Calculated properties

At the RPBE level, a (01-18)-oriented Zn3Cu2Ni2Ge surface (R-3m) (remark: relaxed again to a volume 9% larger than its try's) shows a hydrogen adsorption energy calculated with the RPBE functional of -0.09 eV. At the RPBE level, Sc9V6C14 (C2/m) (compare: mixture) shows a volume calculated with the RPBE functional of 11.76 Å3/atom and a ΔE_f (RPBE) of -0.477 eV/atom. At the r2SCAN meta-GGA level, Mn3N (P4/nmm) shows a V/N of 11.7 Å3/atom. At the r2SCAN meta-GGA level, Mn2Al2Si (P4/nmm) shows a V/N of 13.8 Å3/atom. According to r2SCAN meta-GGA, Sn23La32 (I-4) has a V/N of 34.5 Å3/atom. According to r2SCAN meta-GGA, Zn2Tl3KB4O10 (P-1) has a ΔE_f of -1.97 eV/atom. According to r2SCAN meta-GGA, a (1 1 0)-oriented Au6NiMg9 surface (Pm-3m) (remark: on the Mg5NiAu2 side of (110), next to Ni) has a r²SCAN co-adsorption energy of adjacent H2 fragments of -1.19 eV. At the r2SCAN+U level, CoGeTeO6 (Cm) shows a shear modulus G of 103 GPa and a Young's modulus of elasticity of 263 GPa. At the r2SCAN+rVV10, against HSE06's band edges level, As on Se's site in Mg3CdSe4 (I-42m) shows a donor CTL below the CB minimum of 2.40 eV, an acceptor level position above E_v of 1.34 eV, a deepest defect transition level, from the nearer of the VBM and CBM of 1.34 eV, an acceptor PL peak energy of 1.28 eV and a defect capture barrier E_b (classical) of 0.89 eV. At the r2SCAN meta-GGA level, a (01-12)-oriented Zn3Pd3RhLi surface (R-3m) shows a work function of 4.37 eV. According to r2SCAN+rVV10, the V(O)^0 defect in AuBa3O4 (Cmmm) (O-rich) has an energy of formation of 2.05 eV. According to HSE06 hybrid DFT, Ge3Si (I-42d) has a ΔE_f of 0.01 eV/atom. According to r2SCAN meta-GGA, Cd10Ga3O16 (R-3m) has a bulk modulus B_0 of 142 GPa. At the r2SCAN meta-GGA level, bismuth iron garnet (Fe5Bi3O12) shows a shear modulus G of 56 GPa and a Young's modulus of elasticity of 147 GPa. At the r2SCAN meta-GGA level, Y11ThTa3TcO28 (P1) shows a ΔE_f of -3.62 eV/atom. According to r2SCAN meta-GGA, a (1 0 0)-oriented GaLa3C surface (Pnma) has an E_surf of 0.79 J/m2.